Calculated properties

a-InGaZnO4 (low density, 5.24 g/cc), H atom (neighbours Zn at 1.64 Å (which has 3 O), Zn at 1.78 Å (4 O); nearest O at 2.50 and 2.72 Å) at an O vacancy holding one H (charge 0; as H on metal; the missing O was bonded to 1 Ga and 2 Zn; nearest metals Ga at 1.8 Å, Zn at 1.9 Å, Zn at 2.1 Å, Zn at 2.8 Å and Zn at 3.8 Å) by HSE06 on r2SCAN geometries (remark: not checked against measurements; a learned potential made the glass; it may ionize in a larger cell; this form is never the stable one in HSE06) → ¹H isotropic hyperfine parameter a 92 MHz, principal value of A(¹H) with the smallest magnitude 85.0 MHz, ¹H hyperfine interaction along the principal axis of second-strongest coupling 87.0 MHz, principal value of A(¹H) with the largest magnitude 104 MHz